{"formula": "CaZnSi7P2", "sg": "No. 11", "xc": "HSE06", "volume per atom [Å^3/atom]": 20.1}
{"formula": "DyMgSn", "sg": "No. 139", "xc": "r²SCAN", "remark": "4f moments left out", "magnetization M [μ_B/atom]": 0.00}
{"formula": "bismuth manganite (BiMnO3)", "sg": "No. 9", "xc": "r2SCAN+U", "remark": "with spin-orbit coupling", "E_compound − E_competing phases [meV per atom]": 32}
{"formula": "Sc4P3S", "sg": "No. 221", "case": "spin-orbit: if heavy", "xc": "r²SCAN", "r2SCAN square-wire resistivity ρ (w = 8 nm, T = 300 K, any SOC correction included) [μΩ-cm]": 32.4, "density × phonon-limited electrical resistivity at 300 K [μΩ cm g/cm³]": 52.0}
{"formula": "antifluorite Li2S", "sg": "Fm-3m", "xc": "DD-r2SCANH", "smallest vertical gap relative to the band gap Eg, both from DD-r2SCANH [eV]": 1.12}
{"formula": "Li4Al20O31", "sg": "No. 1", "case": "element: O", "xc": "r2SCAN, initial state alone", "mean initial-state O 1s core-level binding energy [eV]": 528.31, "initial-state ΔEB of O 1s (max − min over sites) [eV]": 0.86}
{"formula": "Sr3Ge2P2", "sg": "No. 11", "xc": "r2SCAN+rVV10", "magnetization M [μ_B/atom]": 0.00}
{"formula": "TiV2C3", "sg": "No. 11", "xc": "r²SCAN", "shear modulus of elasticity [GPa]": 218, "elastic modulus [GPa]": 528}
{"formula": "LuCuO2", "sg": "No. 194", "xc": "r²SCAN", "Debye average elastic wave velocity (vm) [km/s]": 2.44, "maximum sound velocity over all directions [km/s]": 6.45, "lowest elastic wave velocity along any direction [km/s]": 1.41, "acoustic impedance Z (polycrystal) [MRayl]": 38.3, "minimum lattice thermal conductivity at 300 K (Cahill model) [W m⁻¹ K⁻¹]": 0.80}
{"formula": "CuAlO2", "sg": "Pna21", "xc": "r2SCAN+U", "magnetization M [μ_B/atom]": 0.00}
{"formula": "C14H3F4", "sg": "P-6", "xc": "r2SCAN, from the optical spectrum", "conduction-electron plasma energy [eV]": 3.27}
{"formula": "Cs2Rb3SnP3", "sg": "No. 14", "xc": "r2SCAN+rVV10", "shear modulus of elasticity [GPa]": 10, "elastic modulus [GPa]": 26}